We ran PBEsol on hafnon (HfSiO4) and found that its RMS radius of the self-trapped hole is 1.78 Å and its self-trapped hole (STH) stabilization energy obtained by solving the polaron equations is 0.35 eV.